AgSc(SeO4)2 (No. 148) was studied in DFT-r2SCAN, where its electron effective mass for density of states calculations equals 0.51 m_0, its N_c at 300 K equals 9e+18 per cm³, its ΔE to next CB equals 1.65 eV, its effective hole mass equals 4.1 m_0, its hole DOS effective mass equals 13 m_0 and its effective density of states in the valence band at 300 K equals 1.1e+21 per cm³.
Within r2SCAN+rVV10, C4H6Cl4Cu4N4 (No. 14) is found to have an electron effective mass for density of states calculations of 8.0 m_0, a N_c at 300 K of 5.6e+20 per cm³, a ΔE to next CB of 0.00 eV, an effective hole mass of 4.5 m_0, a hole DOS effective mass of 4.6 m_0 and an effective density of states in the valence band at 300 K of 2.4e+20 per cm³.
Within DFT-r2SCAN, WO2(SeO3) (No. 9) is found to have an electron effective mass for density of states calculations of 6.2 m_0, a N_c at 300 K of 3.9e+20 per cm³, a ΔE to next CB of 0.77 eV, an effective hole mass of 2.0 m_0, a hole DOS effective mass of 5.3 m_0 and an effective density of states in the valence band at 300 K of 3e+20 per cm³.
Within r2SCAN+rVV10, C12H8Cl2N4Ni (Fdd2) is found to have an electron effective mass for density of states calculations of 5.1 m_0, a N_c at 300 K of 2.8e+20 per cm³, an E(next same-spin CB) − E(lowest CB) of 0.01 eV, an opposite-spin CB edge relative to the overall CB minimum of 0.01 eV, an effective hole mass of 19 m_0 and a hole DOS effective mass of 9.5 m_0.
Within r2SCAN+rVV10, CsYI4 (No. 15) is found to have an electron effective mass for density of states calculations of 3.8 m_0, a N_c at 300 K of 1.9e+20 per cm³, a ΔE to next CB of 0.00 eV, an effective hole mass of 2.1 m_0, a hole DOS effective mass of 3.6 m_0 and an effective density of states in the valence band at 300 K of 1.7e+20 per cm³.
Tl3Er2TmTe6 (No. 12) was studied in r2SCAN+rVV10, where its electron effective mass for density of states calculations equals 2.9 m_0, its N_c at 300 K equals 1.2e+20 per cm³, its ΔE to next CB equals 0.08 eV, its effective hole mass equals 0.22 m_0, its hole DOS effective mass equals 0.22 m_0 and its effective density of states in the valence band at 300 K equals 2.6e+18 per cm³.
Within r2SCAN+rVV10, Ag2IBr (No. 122) is found to have an electron effective mass for density of states calculations of 0.22 m_0, a N_c at 300 K of 2.5e+18 per cm³, a ΔE to next CB of 2.48 eV, an effective hole mass of 1.1 m_0, a hole DOS effective mass of 2.4 m_0 and an effective density of states in the valence band at 300 K of 9.1e+19 per cm³.
PbSe2O5 (No. 14) was studied in DFT-r2SCAN, where its electron effective mass for density of states calculations equals 4.0 m_0, its N_c at 300 K equals 2e+20 per cm³, its ΔE to next CB equals 0.00 eV, its effective hole mass equals 1.9 m_0, its hole DOS effective mass equals 3.2 m_0 and its effective density of states in the valence band at 300 K equals 1.4e+20 per cm³.
Within r2SCAN+rVV10, Fr3H2F (No. 71) is found to have an electron effective mass for density of states calculations of 2.1 m_0, a N_c at 300 K of 7.6e+19 per cm³, a ΔE to next CB of 0.51 eV, an effective hole mass of 1.2 m_0, a hole DOS effective mass of 2.5 m_0 and an effective density of states in the valence band at 300 K of 9.7e+19 per cm³.
Within r2SCAN+U, CaCo2O4 (Cmcm) is found to have an electron effective mass for density of states calculations of 23 m_0, a N_c at 300 K of 2.7e+21 per cm³, an E(next same-spin CB) − E(lowest CB) of 0.00 eV, an effective hole mass of 2.4 m_0, a hole DOS effective mass of 4.8 m_0 and an effective density of states in the valence band at 300 K of 2.7e+20 per cm³.
Within DFT-r2SCAN, double perovskite La2ZnTiO6 is found to have an electron effective mass for density of states calculations of 4.9 m_0, a N_c at 300 K of 2.7e+20 per cm³, a ΔE to next CB of 0.00 eV, an effective hole mass of 1.4 m_0, a hole DOS effective mass of 1.6 m_0 and an effective density of states in the valence band at 300 K of 4.9e+19 per cm³.
Within r2SCAN+rVV10, KLiPbCl4 (No. 11) is found to have an electron effective mass for density of states calculations of 2.7 m_0, a N_c at 300 K of 1.1e+20 per cm³, a ΔE to next CB of 0.02 eV, an effective hole mass of 2.4 m_0, a hole DOS effective mass of 3.7 m_0 and an effective density of states in the valence band at 300 K of 1.8e+20 per cm³.
Li3Dy2ErS6 (No. 12) was studied in DFT-r2SCAN, where its electron effective mass for density of states calculations equals 1.2 m_0, its N_c at 300 K equals 3.2e+19 per cm³, its ΔE to next CB equals 0.64 eV, its effective hole mass equals 0.96 m_0, its hole DOS effective mass equals 2.7 m_0 and its effective density of states in the valence band at 300 K equals 1.1e+20 per cm³.
Within DFT-r2SCAN, NaHoP2O7 (No. 14) is found to have an electron effective mass for density of states calculations of 0.53 m_0, a N_c at 300 K of 9.7e+18 per cm³, a ΔE to next CB of 0.74 eV, an effective hole mass of 11 m_0, a hole DOS effective mass of 12 m_0 and an effective density of states in the valence band at 300 K of 1.1e+21 per cm³.
Within r2SCAN+rVV10, C7H5N5 (No. 11) is found to have an electron effective mass for density of states calculations of 8.7 m_0, a N_c at 300 K of 6.5e+20 per cm³, a ΔE to next CB of 0.00 eV, an effective hole mass of 2.8 m_0, a hole DOS effective mass of 3.3 m_0 and an effective density of states in the valence band at 300 K of 1.5e+20 per cm³.
Within DFT-r2SCAN, Na4Y3BiS8 (No. 166) is found to have an electron effective mass for density of states calculations of 1.2 m_0, a N_c at 300 K of 3.3e+19 per cm³, a ΔE to next CB of 0.00 eV, an effective hole mass of 1.3 m_0, a hole DOS effective mass of 5.7 m_0 and an effective density of states in the valence band at 300 K of 3.4e+20 per cm³.
RbVI3 (No. 185) was studied in r2SCAN+U+rVV10, where its electron effective mass for density of states calculations equals 13 m_0, its N_c at 300 K equals 1.2e+21 per cm³, its E(next same-spin CB) − E(lowest CB) equals 0.00 eV, its effective hole mass equals 5.5 m_0, its hole DOS effective mass equals 3.9 m_0 and its effective density of states in the valence band at 300 K equals 2e+20 per cm³.
Within r2SCAN+rVV10, C14H8Br2O2 (No. 18) is found to have an electron effective mass for density of states calculations of 6.3 m_0, a N_c at 300 K of 4e+20 per cm³, a ΔE to next CB of 0.00 eV, an effective hole mass of 17 m_0, a hole DOS effective mass of 9.6 m_0 and an effective density of states in the valence band at 300 K of 7.4e+20 per cm³.
CdNpMoO6 (No. 102) was studied in DFT-r2SCAN, where its electron effective mass for density of states calculations equals 5.9 m_0, its N_c at 300 K equals 3.6e+20 per cm³, its E(next same-spin CB) − E(lowest CB) equals 0.04 eV, its effective hole mass equals 23 m_0, its hole DOS effective mass equals 23 m_0 and its effective density of states in the valence band at 300 K equals 2.7e+21 per cm³.
Within r2SCAN+rVV10, orthorhombic CsPbCl3 (No. 62) is found to have an electron effective mass for density of states calculations of 0.54 m_0, a N_c at 300 K of 1e+19 per cm³, a ΔE to next CB of 0.00 eV, an effective hole mass of 0.31 m_0, a hole DOS effective mass of 0.30 m_0 and an effective density of states in the valence band at 300 K of 4.2e+18 per cm³.
RbLaPuCl6 (No. 163) was studied in r2SCAN+rVV10, where its electron effective mass for density of states calculations equals 19 m_0, its N_c at 300 K equals 2e+21 per cm³, its E(next same-spin CB) − E(lowest CB) equals 0.00 eV, its opposite-spin CB edge relative to the overall CB minimum equals 0.12 eV, its hole DOS effective mass equals 25 m_0 and its effective density of states in the valence band at 300 K equals 3.1e+21 per cm³.
Within r2SCAN+rVV10, C14H10MnN6O4 (No. 9) is found to have an electron effective mass for density of states calculations of 7.2 m_0, a N_c at 300 K of 4.8e+20 per cm³, an E(next same-spin CB) − E(lowest CB) of 0.01 eV, a hole DOS effective mass of 13 m_0, an effective density of states in the valence band at 300 K of 1.1e+21 per cm³ and a separation of the two highest valence bands in the VBM spin channel of 0.18 eV.
C6H8Mn3O10P2 (No. 14) was studied in r2SCAN+rVV10, where its electron effective mass for density of states calculations equals 0.91 m_0, its N_c at 300 K equals 2.2e+19 per cm³, its E(next same-spin CB) − E(lowest CB) equals 0.54 eV, its opposite-spin CB edge relative to the overall CB minimum equals 0.11 eV, its effective hole mass equals 3.9 m_0 and its hole DOS effective mass equals 5.9 m_0.
Ga4SnSe7 (No. 7) was studied in r2SCAN+rVV10, where its electron effective mass for density of states calculations equals 0.41 m_0, its N_c at 300 K equals 6.6e+18 per cm³, its ΔE to next CB equals 0.06 eV, its effective hole mass equals 1.9 m_0, its hole DOS effective mass equals 2.6 m_0 and its effective density of states in the valence band at 300 K equals 1.1e+20 per cm³.